Calculated properties

r²SCAN gives NaHgIn (P-6m2, No. 187) a 400–700 nm absorption cross section per volume of a sphere in water in the small-particle limit of 20 μm²/μm³ and a 700–1350 nm absorption cross section per volume of a sphere in water in the small-particle limit of 2.0 μm²/μm³. r²SCAN predicts that BaPt2Al (R-3m, No. 166) has an interband imaginary permittivity ε″ at 3 eV of 8.5 and an interband imaginary permittivity ε″ at 5 eV of 4.0. r²SCAN predicts that Li4Cd2Sn (R-3m, No. 166) has an average QTAIM atomic volume of Li of 4.0 Å³, an average QTAIM atomic volume of Cd of 31.4 Å³ and an average QTAIM atomic volume of Sn of 50.5 Å³. HSE06 gives MgBe2Se3 (Cc) a calculated E_gap of 3.55 eV. r2SCAN+rVV10 shifted to the HSE06 gap predicts that SrTe3 (P-421m) has a n_∞ of 3.62, an optical permittivity ε_opt of 13.1, a n at 589 nm of 5.30, a Δn (long-wavelength limit) of 0.138, a double refraction for 589 nm light of 1.209 and an energy at which direct absorption first reaches 1 per micrometre of 1.53 eV. r2SCAN+rVV10 predicts that Ac2CdCl8 (C2/m) has an average electron effective mass of 0.99 m₀. r2SCAN+rVV10 predicts that Rb3PaU3Te8 (R-3m, No. 166) has a 300 K effective density of valence-band states N_V of 4.3e+19 cm^-3, an energy separation to the next valence band of the same spin of 0.11 eV and a separation of the valence-band edges of the two spin channels of 0.23 eV. r²SCAN predicts that Ca3Cu2Al3 (Pnma, No. 62) has a g(E_F) of 0.56 per eV per atom. r²SCAN predicts that Ca2MgF6 (P4_2/mnm, No. 136) has an energy above hull (E_hull) of 70 meV per atom, a cohesive energy (E_coh) of 5.28 eV atom⁻¹ and a density ρ of 2.88 g/cm³. r²SCAN predicts that VPt5Ge (P4/mmm, No. 123) has a calculated SOC-corrected band gap of 0.00 eV. r²SCAN predicts that SrZn2GaGe (Imm2, No. 44) has an average QTAIM charge of Sr of 1.37 e, an average QTAIM charge of Zn of -0.17 e, an average QTAIM charge of Ga of -0.09 e and an average QTAIM charge of Ge of -0.95 e. r2SCAN+U+rVV10 shifted to the HSE06 gap gives nickel tetrachloroaluminate (C2/c, No. 15) an energy at which direct absorption first reaches 1 per micrometre of 4.43 eV, a calculated absorption threshold measured from the band-gap energy of 0.09 eV, an energy at which direct absorption first reaches 10 per micrometre of 4.65 eV, an α_dir(589 nm) of 0.00 per μm and an ideal solar cell efficiency η (thickness L = 0.5 μm, direct absorption) of 0.0 %. r2SCAN+rVV10 predicts that CsCuTeBr6 (C2, No. 5) has a formation energy of -0.73 eV atom⁻¹. r²SCAN predicts that BaGe7N10 (Pc) has a m_e* at 2° from [101] of 0.27 m₀, an effective mass of electrons at an angle of 22° to the crystallographic a axis of 0.28 m₀ and an electron m* (∥ b) of 0.34 m₀. r2SCAN+rVV10 gives C6H7ClO4S (P212121) an average QTAIM atomic volume of C of 8.4 Å³, an average QTAIM atomic volume of H of 5.9 Å³, an average QTAIM atomic volume of O of 16.4 Å³, an average QTAIM atomic volume of S of 3.9 Å³ and an average QTAIM atomic volume of Cl of 29.9 Å³. HSE06 predicts that SrMn(CO3)2 (R-3) has a calculated E_gap of 5.45 eV. r²SCAN predicts that Fe2Co4AlSi (R-3m) has a calculated E_g (insulating spin channel) of 0.71 eV. r²SCAN predicts that Sr2ZnF6 (P2_1/c, No. 14) has a modulus of elasticity in shear of 22.8 GPa, an E-modulus of 58.4 GPa, a Poisson's ratio of 0.28, a density ρ of 4.42 g/cm³, a modulus of hydrostatic compression of 39.0 GPa and a universal anisotropy index A^U of 1.2. r²SCAN predicts that HfZr2Cu3Al3 (Amm2, No. 38) has a compression modulus of 136 GPa. r²SCAN predicts that Zr3NiIr2Ga2Al (Amm2, No. 38) has a N(E_F) with SOC of 0.42 per eV per atom. r²SCAN gives RbKLi2S2 (P4mm) an electronic band gap at the r2SCAN level without SOC of 3.49 eV. r²SCAN gives BaPd2In4 (Pnma, No. 62) a d_NN(Pd–In) of 2.69 angstrom and a d_NN(Ba–In) of 3.58 angstrom. r²SCAN gives Sc2MgIr2 (Immm, No. 71) an elastic stiffness C44 of 27.4 GPa, an elastic stiffness C55 of 45.8 GPa and an elastic stiffness C66 of 4.3 GPa. r²SCAN gives Na3Cr3VSe8 (R-3m, No. 166) a d_NN(Cr–Se) of 2.55 angstrom, a d_NN(V–Se) of 2.55 angstrom and a d_NN(Na–Se) of 2.96 angstrom.